Computed values

compound	symmetry	theory	remark	result
monoclinic HgCd$_2$Te$_3$	Cc, No. 9	r²SCAN with spin–orbit coupling	The undoped crystal's own electrons and holes change the coefficient by 10 μV/K or more up to 10¹⁸ per cm³ at 600 K and up to 10¹⁹ at 900 K, and the second set's often at heavier doping and lower temperature too. Those values, of which some even have their sign reversed, hang on the gap, and on giving electrons and holes the same relaxation time. r2SCAN usually makes a gap too narrow. HSE06 gives these bands a gap of 0.72 eV	undoped conductivity over relaxation time (300 K) 0.00068 ×10¹⁸ per Ω m s; undoped conductivity over relaxation time (600 K) 0.072 ×10¹⁸ per Ω m s; undoped conductivity over relaxation time (900 K) 0.40 ×10¹⁸ per Ω m s
rhombohedral KNdTe$_2$	R$\bar{3}$m, No. 166	HSE06	-	undoped conductivity over relaxation time (a, 900 K) 0.00013 ×10¹⁸ per Ω m s; undoped conductivity over relaxation time (c, 900 K) 4.4e-05 ×10¹⁸ per Ω m s
In4SeS5	Pmmn	r²SCAN with spin–orbit coupling	The undoped crystal's own electrons and holes change the coefficient by 10 μV/K or more up to 10¹⁹ per cm³ at 900 K, and the second set's often at heavier doping and lower temperature too. Those values hang on the gap, and on giving electrons and holes the same relaxation time. r2SCAN usually makes a gap too narrow. HSE06 gives these bands a gap of 1.27 eV	undoped conductivity over relaxation time (600 K) 0.0022 ×10¹⁸ per Ω m s; undoped conductivity over relaxation time (900 K) 0.058 ×10¹⁸ per Ω m s
tetragonal BaSrTi$_2$N$_4$	P4mm, No. 99	r²SCAN with spin–orbit coupling	The undoped crystal's own electrons and holes change the coefficient by 10 μV/K or more up to 10¹⁸ per cm³ at 900 K, and the second set's often at heavier doping and lower temperature too. Those values hang on the gap, and on giving electrons and holes the same relaxation time. r2SCAN usually makes a gap too narrow. HSE06 gives these bands a gap of 1.83 eV	undoped conductivity over relaxation time (a, 600 K) 0.00066 ×10¹⁸ per Ω m s; undoped conductivity over relaxation time (a, 900 K) 0.037 ×10¹⁸ per Ω m s; undoped conductivity over relaxation time (c, 600 K) 5.1e-06 ×10¹⁸ per Ω m s; undoped conductivity over relaxation time (c, 900 K) 0.00022 ×10¹⁸ per Ω m s
PbCl2-type ThS$_2$	Pnma, No. 62	HSE06 with spin–orbit coupling	-	undoped conductivity over relaxation time (a, 900 K) 8.9e-05 ×10¹⁸ per Ω m s; undoped conductivity over relaxation time (b, 900 K) 7.9e-05 ×10¹⁸ per Ω m s; undoped conductivity over relaxation time (c, 900 K) 0.00010 ×10¹⁸ per Ω m s
orthorhombic In$_3$AsSe$_3$	Pmn2$_1$, No. 31	r²SCAN with spin–orbit coupling	The undoped crystal's own electrons and holes change the coefficient by 10 μV/K or more up to 10¹⁸ per cm³ at 600 K and up to 10¹⁹ at 900 K, and the second set's often at heavier doping and lower temperature too. Those values, of which some even have their sign reversed, hang on the gap, and on giving electrons and holes the same relaxation time. r2SCAN usually makes a gap too narrow. HSE06 gives these bands a gap of 1.01 eV	undoped conductivity over relaxation time (a, 300 K) 6.1e-05 ×10¹⁸ per Ω m s; undoped conductivity over relaxation time (a, 600 K) 0.032 ×10¹⁸ per Ω m s; undoped conductivity over relaxation time (a, 900 K) 0.31 ×10¹⁸ per Ω m s; undoped conductivity over relaxation time (b, 300 K) 3.8e-05 ×10¹⁸ per Ω m s; undoped conductivity over relaxation time (b, 600 K) 0.020 ×10¹⁸ per Ω m s; undoped conductivity over relaxation time (b, 900 K) 0.20 ×10¹⁸ per Ω m s
orthorhombic ScGeSe$_3$	Cmc2$_1$, No. 36	HSE06 with spin–orbit coupling	-	undoped conductivity over relaxation time (c, 300 K) 230 ×10¹⁸ per Ω m s; undoped conductivity over relaxation time (c, 600 K) 230 ×10¹⁸ per Ω m s; undoped conductivity over relaxation time (c, 900 K) 230 ×10¹⁸ per Ω m s
tetragonal NaMgSb	P4/nmm, No. 129	r²SCAN with spin–orbit coupling	-	undoped conductivity over relaxation time (600 K) 2.3e-05 ×10¹⁸ per Ω m s; undoped conductivity over relaxation time (900 K) 0.0033 ×10¹⁸ per Ω m s